[RPBE] Ti diffusion along the Σ7 (21-30)[0001] symmetric tilt grain boundary in hcp Ru (remark: the same calculation in r2SCAN missed its lab check): Ti–V pair migration energy along [0001] (Ru sites) = 1.74 eV, Ti–V pair migration energy along [4-510] (Ru sites) = 2.35 eV